First-principles data

ordered In0.25Ga0.5Al0.25Sb in #31 by r²SCAN+rVV10 -> calculated bandgap 0.44 eV
LaCuOSe in P4/nmm by HSE06+D3 -> calculated bandgap 2.66 eV; vs experimental value: band gap = 2.8 eV (ZrCuSiAs type)
Sr3Sn2GeTe6 in Pm, gap: HSE06, wavelength: 589, thickness: 500 by r²SCAN with independent particles and HSE06's gap, at long wavelengths -> independent-particle refractive index in the long-wavelength limit 3.56, independent-particle birefringence Δn in the long-wavelength limit 0.462
RbBe2F5 in P321 by r²SCAN -> calculated lowest direct bandgap 7.97 eV
RaBaS2 in #166 by r²SCAN -> magnetization M 0.00 μ_B/atom
CsPd3PbTe2 in #166 by r²SCAN (remark: the magnetic order is undecided) -> site magnetic moment (max.) 0.20 μ_B, saturation magnetic polarisation Js 0.04 T, spin polarization ratio at the Fermi energy (absolute value) 4 %, energy of the lowest non-ferromagnetic order relative to the ferromagnetic state 1 meV per magnetic atom
CsPd2P2 in I4/mmm by PBEsol -> magnetization M 0.00 μ_B/atom
Rb2AgGaF6 in #225 by HSE06 -> V/N 16.5 A^3/atom